humboldtine (FeC2O4·2H2O) by r2SCAN+U+rVV10 -> mean on-site interatomic force constant (IFC) for Fe 182 N/m, mean on-site interatomic force constant (IFC) for H 256 N/m, mean on-site interatomic force constant (IFC) for C 879 N/m, mean on-site interatomic force constant (IFC) for O 476 N/m
CaGaO(BO3) (space group Ccc2) by r2SCAN meta-GGA -> mean on-site interatomic force constant (IFC) for Ca 130 N/m, mean on-site interatomic force constant (IFC) for Ga 405 N/m, mean on-site interatomic force constant (IFC) for B 629 N/m, mean on-site interatomic force constant (IFC) for O 319 N/m
hexagonal Mn3Sn (space group P63/mmc) by r2SCAN meta-GGA -> mean on-site interatomic force constant (IFC) for Mn 91 N/m, mean on-site interatomic force constant (IFC) for Sn 124 N/m
tetragonal BaZrN2 (space group P4/nmm) by r2SCAN meta-GGA -> mean on-site interatomic force constant (IFC) for Ba 76 N/m, mean on-site interatomic force constant (IFC) for Zr 378 N/m, mean on-site interatomic force constant (IFC) for N 171 N/m
YAl2Si2 (space group P-3m1) by r2SCAN meta-GGA -> mean on-site interatomic force constant (IFC) for Y 100 N/m, mean on-site interatomic force constant (IFC) for Al 116 N/m, mean on-site interatomic force constant (IFC) for Si 155 N/m
monoclinic magnesium iodate (Mg(IO3)2) (space group P21) by r2SCAN meta-GGA -> mean on-site interatomic force constant (IFC) for Mg 147 N/m, mean on-site interatomic force constant (IFC) for I 634 N/m, mean on-site interatomic force constant (IFC) for O 229 N/m
hexagonal LaRu3B2 (space group P6/mmm) by r2SCAN meta-GGA -> mean on-site interatomic force constant (IFC) for La 89 N/m, mean on-site interatomic force constant (IFC) for Ru 193 N/m, mean on-site interatomic force constant (IFC) for B 141 N/m
full-Heusler Ru2MnSi by r2SCAN meta-GGA -> mean on-site interatomic force constant (IFC) for Ru 220 N/m, mean on-site interatomic force constant (IFC) for Mn 228 N/m, mean on-site interatomic force constant (IFC) for Si 148 N/m
Mg2MnNb2O8 (space group C2/c) by r2SCAN+U -> mean on-site interatomic force constant (IFC) for Mg 179 N/m, mean on-site interatomic force constant (IFC) for Mn 128 N/m, mean on-site interatomic force constant (IFC) for Nb 548 N/m, mean on-site interatomic force constant (IFC) for O 219 N/m
triclinic Pt2VS6 (space group P-1) by r2SCAN+rVV10 -> mean on-site interatomic force constant (IFC) for Pt 338 N/m, mean on-site interatomic force constant (IFC) for V 165 N/m, mean on-site interatomic force constant (IFC) for S 160 N/m
tetragonal K5CuPoO2 (space group P4/mmm) by r2SCAN+rVV10 -> mean on-site interatomic force constant (IFC) for K 35 N/m, mean on-site interatomic force constant (IFC) for Cu 218 N/m, mean on-site interatomic force constant (IFC) for Po 45 N/m, mean on-site interatomic force constant (IFC) for O 138 N/m
cubic Li3Bi (space group Fm-3m) by r2SCAN meta-GGA -> mean on-site interatomic force constant (IFC) for Li 32 N/m, mean on-site interatomic force constant (IFC) for Bi 68 N/m